Calculations on interstitial B diffusion in Ta4N5 [No. 87] with r2SCAN+rVV10 on rescaled r2SCAN geometries (remark: not checked against measurements; the barrier for three-dimensional diffusion is at rougher settings; one hop wasn't confirmed by a DFT saddle, so a barrier may be higher; a lower path may have been missed) yield a migration energy for three-dimensional diffusion excluding zero-point energy of 3.61 eV and a ZPE-corrected 3D migration barrier (ZPE from r2SCAN) of 3.58 eV.

With RPBE on rescaled r2SCAN geometries, we obtain for a free-standing 0.67 nm thick (100) film of TaC [Fm-3m] (3 atomic layers, 300 K, current along [011]) (remark: not checked against measurements) a ballistic conductance divided by width (Gb/W) of 8.56 G₀/nm, a ballistic conductance per unit cross-sectional area of 0.984 ×10¹⁵ S/m², an area-normalized ballistic conductance relative to bulk of 0.929 and a conductivity normalised by its bulk value at the same constant τ of 0.770.